Calculated properties

We ran r2SCAN+rVV10 on MgHg4Se5 (No. 119) and found that its bulk modulus B is 50 GPa. When Cu2Ga2Te3Se (No. 5) is calculated with DFT (r2SCAN), the a-axis lattice thermal conductivity at 300 K (r2SCAN, phonon BTE) is 9.35 W m-1 K-1, the lattice thermal conductivity along the b axis at 300 K (BTE, r2SCAN) is 8.73 W m-1 K-1, the lattice contribution to the c-axis thermal conductivity at 300 K from Boltzmann transport theory at the r2SCAN level is 8.84 W m-1 K-1, the phonon mean free path at 50% cumulative lattice thermal conductivity at 300 K (BTE, r2SCAN) is 134.6 nm, the isotope-pure κ_ph at T = 300 K, averaged over directions (BTE, r2SCAN) is 9.14 W m-1 K-1 and the four-phonon scattering rate of heat-carrying phonons normalized to their total rate at 300 K (Boltzmann equation, r2SCAN functional) is 13.1 %. We ran r2SCAN+rVV10 on the Ga4AsP3 (124) surface (No. 38) and found that its surface energy is 1.00 J/m^2. When farringtonite (magnesium orthophosphate) is calculated with hybrid DFT (HSE06), the enthalpy of formation is -2.75 eV atom⁻¹. Experimentally, it has a formation enthalpy of -3.0142 eV/atom (298 K). We ran DFT (r2SCAN) on NaNdW2O8 (I-4) and found that its enthalpy of formation is -2.73 eV atom⁻¹. When Sr2La2Cu3FeO10 (Pbam) is calculated with r2SCAN+U, the enthalpy of formation is -2.31 eV atom⁻¹. We ran DFT (r2SCAN) on CoNb3S6 (P6322) and found that its enthalpy of formation is -1.20 eV atom⁻¹. When CaAgSn (No. 62) is calculated with DFT (r2SCAN), the rigidity modulus is 30 GPa and the Young modulus is 76 GPa. We ran r2SCAN with independent particles and HSE06's gap, where absorption reaches 1 per μm on In2GeTe (I-42d) (gap: HSE06, wavelength: 589, thickness: 500) and found that its photon energy at which the absorption coefficient reaches 1 μm⁻¹ is 0.51 eV. When MgAgAs (No. 62) is calculated with hybrid DFT (HSE06), the theoretical band gap is 0.00 eV. When Cr4GeS8 (F-43m) is calculated with DFT (r2SCAN), the largest atom-resolved magnetic moment is 2.57 μB, the spontaneous magnetization is 0.00 T and the lowest energy among non-FM spin configurations, referenced to FM is -17 meV per magnetic atom. When Mg4CdSe5 (No. 156) is calculated with strained cells' levels (r2SCAN, without spin-orbit coupling), the electron deformation potential is 3.0 eV. When MnRhSi (No. 62) is calculated with DFT (r2SCAN), the enthalpy of formation is -0.72 eV atom⁻¹. We ran DFT (r2SCAN) on Zn2GeTe4 (I-42m) and found that its phonon thermal conductivity κ_ph in the direction where it is highest, from the Boltzmann equation with r2SCAN at 300 K is 5.61 W m-1 K-1. When AgBSe2 (No. 122) is calculated with DFT (r2SCAN), the V/N is 19.1 Å³ per atom. We ran DFT (r2SCAN) on the BaMg2UN4 (311) surface (No. 42) (remark: may be polar) and found that its surface energy is 0.74 J/m^2. When the ZrCu4Ag (100) surface (No. 216) is calculated with DFT (r2SCAN), the E_vac − E_F is 4.47 eV. When CuBTeS (No. 9) is calculated with DFT (r2SCAN), the bulk modulus B is 94 GPa. When aluminium orthovanadate (AlVO4) (No. 2) (temperature: 300) is calculated with Boltzmann equation in the hybrid HSE06, the orientationally averaged κ_ph at T = 300 K from the BTE with HSE06 force constants is 8.44 W m-1 K-1, the lowest directional lattice thermal conductivity at 300 K from the Boltzmann transport equation with HSE06 is 7.16 W m-1 K-1, the κ_L,max/κ_L,min at 300 K (HSE06, BTE) is 1.35, the mean frequency-normalised phonon linewidth at 300 K from HSE06 Boltzmann transport is 1.26 % and the off-diagonal share of the lattice thermal conductivity at 300 K in an HSE06 BTE calculation is 7.73 %. When the AgNiF5 (001) surface (No. 15) is calculated with r2SCAN+U, the surface energy is 0.42 J/m^2. We ran DFT (r2SCAN) on the Y4IrCd (111) surface (No. 216) and found that its surface energy is 1.07 J/m^2. We ran DFT (r2SCAN) on the Li2Pr2Cu15 (10-10) surface (No. 166) and found that its surface energy is 1.44 J/m^2. When wurtzite-stannite Cu2CdSiS4 is calculated with DFT (r2SCAN), the phonon thermal conductivity κ_ph in the direction where it is highest, from the Boltzmann equation with r2SCAN at 300 K is 4.34 W m-1 K-1. We ran DFT (r2SCAN) on the Au4In3Pb3 (11-20) surface (No. 156) and found that its surface energy is 0.60 J/m^2. We ran r2SCAN+U on the spinel zinc iron oxide (311) surface (remark: may be polar) and found that its surface energy is 1.39 J/m^2. We ran DFT (r2SCAN) on Hf3Cu4Ga4 (No. 71) and found that its enthalpy of formation is -0.41 eV atom⁻¹. We ran hybrid DFT (HSE06) on InGaSeS2 (No. 9) and found that its enthalpy of formation is -0.70 eV atom⁻¹. When the PtSi3P2 (01-1) surface (No. 1) is calculated with DFT (r2SCAN) (remark: may be polar), the surface energy is 1.41 J/m^2. We ran DFT (r2SCAN) on ScHf3N4 (No. 65) and found that its 555 nm reflectivity contrast between light polarizations is 0 points. We ran hybrid DFT (HSE06) on La(CN2)Cl (P21/m) and found that its theoretical band gap is 4.67 eV. We ran r2SCAN+rVV10 on the (111) surface of Er2GaS (Cmcm) and found that its E_vac − E_F is 3.41 eV. When Ag3AsSe4 (No. 31) is calculated with DFT (r2SCAN), the λ (r2SCAN, 0.1 holes/atom) is 0.62, the logarithmic average phonon frequency ω_log at 0.1 holes per atom in r2SCAN is 7.0 meV, the superconducting T_c from an anisotropic r2SCAN calculation at a hole concentration of 0.1 per atom is 2.0 K and the r2SCAN-calculated critical temperature for superconductivity at a hole doping level of 0.1 per atom is 1.8 K.